Computed values

crystal; system; theory; remark; log10 of the desorption rate constant in s⁻¹ (200 °C); log10 of the desorption rate constant in s⁻¹ (300 °C); log10 of the desorption rate constant in s⁻¹ (400 °C)
ring species CH₂CH₂CH₂CHCH adsorbed on hexagonal-phase MoSi₂(10-11) with Si as the outermost layer; -; detailed balance with unit sticking on rev-vdW-DF2; this method missed its lab check on binding energies; 3.2; 5.8; 7.6
aluminum with 3 N(CH₃)₂ ligands on the Al/Ni-terminated NiAl(110) surface; -; detailed balance with unit sticking on r²SCAN+rVV10//rev-vdW-DF2; the same calculation in rev-vdW-DF2 missed its lab check on binding energies; -9.3; -4.3; -0.9
chd adsorbed on Si-terminated C49-TiSi2(021) (axes a < c < b); chd: 1,3-cyclohexadiene; detailed balance with unit sticking on rev-vdW-DF2; this method missed its lab check on binding energies; 3.9; 6.3; 8.0
O₂ adsorbed on the Al/Rh-terminated RhAl(110) surface; -; detailed balance with unit sticking on rev-vdW-DF2; "this method missed its lab check on binding energies; some starts fell apart, so it may be short-lived"; 0.8; 3.5; 5.4
adsorbed (CH₃)₃CNH₂ on Mo(321); -; detailed balance with unit sticking on optB88-vdW//rev-vdW-DF2; the same calculation in rev-vdW-DF2 missed its lab check on binding energies; 1.2; 4.0; 5.9
HF on Si-terminated tetragonal WSi₂(112); -; detailed balance with unit sticking on r²SCAN+rVV10//rev-vdW-DF2; the same calculation in rev-vdW-DF2 missed its lab check on binding energies; 11.0; 11.4; 11.7
CH₃CHCHN(CH₃)CH₃(ads) on Al-terminated CuAl₂(001), θ phase; -; detailed balance with unit sticking on rev-vdW-DF2; this method missed its lab check on binding energies; 3.2; 6.0; 8.0
adsorbed HN(CH₃)₂ on Rh(111); -; detailed balance with unit sticking on r²SCAN+rVV10//rev-vdW-DF2; "the same calculation in rev-vdW-DF2 missed its lab check on binding energies; the slab's lower magnetic state isn't used"; 0.8; 3.6; 5.5
CH₃CCH adsorbed on the Al/Sc-terminated Al₃Sc(111) surface; -; detailed balance with unit sticking on RPBE//rev-vdW-DF2; the same calculation in rev-vdW-DF2 missed its lab check on binding energies; 2.5; 5.1; 6.8
cyclo-C(CHCH₃)CHCHCHCH adsorbed on Ru(0001); -; detailed balance with unit sticking on optB88-vdW//rev-vdW-DF2; the same calculation in rev-vdW-DF2 missed its lab check on binding energies; -18.9; -12.3; -7.7
SiHBr3 adsorbed on Si-terminated HfSi(210) (axes b < c < a); -; detailed balance with unit sticking on RPBE//rev-vdW-DF2; "the same calculation in rev-vdW-DF2 missed its lab check on binding energies; some starts fell apart, so it may be short-lived"; 9.0; 10.3; 11.2
adsorbed N₂H₄ on Cu(111); -; detailed balance with unit sticking on rev-vdW-DF2; this method missed its lab check on binding energies; 8.0; 9.2; 10.1